DFT results

a-HfO2 with a surface OH coverage of 6.7 per nm², reaction O-H* + HfCl4 → O-HfCl3* + HCl at a full inhibitor layer of pyrrole (bound by pyrrole + OH* → C4H4N* + H2O; 3.3 per nm²), less one molecule per cell,, at a gas pressure of 10 Pa, in a 1.19 nm² simulation cell by transition-state theory on HSE06-D3(BJ)//r²SCAN+rVV10 (remark: not checked against measurements; one patch of a glass that a learned potential made; with estimated vibrations) => log10 of the net rate per site in s⁻¹, ignoring competing reactions (150 °C) -4.5, log10 of the net rate per site in s⁻¹, ignoring competing reactions (250 °C) -1.1, log10 of the net rate per site in s⁻¹, ignoring competing reactions (350 °C) 1.2
reaction Fe(CO)4(OH2)(g) → Fe(CO)4(g) + H2O(g) by PBE0-D3(BJ)//ωB97X-D3(BJ) (remark: not checked against measurements; the double hybrid and the other functionals disagree; a ground state's spin is unsure) => bond dissociation energy at 0 K 0.29 eV
amorphous In-Ga-Zn-O (In:Ga:Zn = 5:1:3), O atom (bonded to 2 In and 2 Zn at 1.98 to 2.17 Å), non-defective cell, melt-quench realization 2 by HSE06 on r²SCAN geometries (remark: such values missed their lab check; a learned potential made the glass) => quadrupole coupling C_Q of ¹⁷O -0.81 MHz
In2O3 (bixbyite), (111) surface, no adsorbates, ligand transfer O* + CCl4 → O-CCl3* + Cl*, which hands Cl to a top In atom (originally bonded to 5 O), in-plane supercell area: 1.78 nm2 by rev-vdW-DF2//r²SCAN+rVV10 (remark: not checked against measurements; the ligand ends on another atom) => reaction energy (from the separated reactants to the product) -2.59 eV
one K adatom on free-standing monolayer 1H-MoS2 with a 21.8° pentagon-heptagon tilt boundary containing Mo-Mo bonds by rev-vdW-DF2 on r²SCAN+rVV10 geometries (remark: the same calculation in r2SCAN+rVV10 missed its lab check) => binding energy (at its deepest site, against the free atom, positive if bound) 3.00 eV, energy relative to the free atom (at the transition state for passing through) 4.59 eV, energy relative to an adatom on the pristine sheet (at its deepest site) -1.39 eV, energy relative to an adatom on the pristine sheet (at the transition state for passing through) 6.21 eV
the reaction CH3CH(CH3)O* → CH3C(CH3)O* + H* on Si-terminated C54-TiSi2(111) by harmonic transition-state theory on optB88-vdW//rev-vdW-DF2 (remark: the same calculation in rev-vdW-DF2 missed its lab check on barriers) => log10 of the forward rate constant in s⁻¹ (200 °C) 0.5, log10 of the forward rate constant in s⁻¹ (300 °C) 2.8, log10 of the forward rate constant in s⁻¹ (400 °C) 4.3, log10 of the backward rate constant in s⁻¹ (300 °C, per site at unit coverages) 6.6
gaseous RuEt(CO), name: carbonyl(ethyl)ruthenium by ωB97X-D3(BJ) => zero-point energy 1.978 eV
the gas-phase ion-pair formation e⁻ + BF3(NH3) → BF3⁻ + NH3⁺ + e⁻ by r²SCAN-D4//ωB97X-D3(BJ) (remark: not checked against measurements) => thermochemical threshold energy at 0 K 11.19 eV